compound; symmetry; case; functional; remark; formation energy [eV/atom]
CuGaSi; F-43m; -; PBE; -; 0.1
TiTaSi4; Amm2, No. 38; -; PET-OMat-S (machine-learned potential); -; -0.4
MgOsP2; R3m; -; PBE; -; 0.0
BaSrTi2O6; P4/mmm; -; PBE; doubtful: it includes the strain energy of another functional's geometry; -3.1
LuZrNO2; Pmma, No. 51; -; PBE; doubtful: it includes the strain energy of another functional's geometry; -2.5
Mg3Co3Al7; P63/mmc, No. 194; -; PBE; -; -0.2
Mo4AlCP2; P-3m1, No. 164; -; SevenNet-0 (machine-learned potential); -; -0.4
WMo3Se2Te6; Imm2, No. 44; -; PBE; doubtful: it includes the strain energy of another functional's geometry; -0.3
Cs2Cu2Cl3Br3; Cm, No. 8; -; PET-OMat-S (machine-learned potential); -; -1.2
WAsI; P-6m2, No. 187; -; PBE; doubtful: it includes the strain energy of another functional's geometry; 0.5
PbMgS2; P3m1; -; PBE; -; -0.9
Mg3Sc3Tl2; Amm2; -; PBE; doubtful: it includes the strain energy of another functional's geometry; -0.1
Zr4CN3; Pm-3m, No. 221; -; TPSS; -; -1.7
CdZn3O4; Amm2; -; PBE; -; -1.3
Na2SnBr3I3; Fmm2, No. 42; -; LDA; doubtful: it relaxed to a cell whose proportions differ from the given one's by over 8%; -1.1
CdInAlSe4; -; two-dimensional crystal; PBE+D3(BJ); doubtful: it includes the strain energy of another functional's geometry; -0.5
Cs2LiGaI6; P4/mmm, No. 123; -; PBE; -; -1.1
Al2SeS; P-6m2, No. 187; -; revPBE+D3(BJ); -; -0.8
Ti5RuAlC3; R3m, No. 160; -; MACE-MPA-0 (machine-learned potential); -; -0.7
PtNi3Zn4; R3, No. 146; -; r2SCAN; doubtful: it includes the strain energy of another functional's geometry; -0.2
VNb2TaO8; Cmmm, No. 65; -; PBE; -; -2.6
MgDy3Ni3; Pnma, No. 62; -; PBE; -; -0.4
HfWS4; Pc; -; PBE; -; -0.8
TiWO5; Amm2; -; PBE; -; -2.4